single Mg atom on freestanding single-vacancy (SV) graphene, one C atom removed was studied in r2SCAN+rVV10 (remark: not checked against measurements), where its energy barrier for passing through the monolayer from the landing site equals 2.81 eV.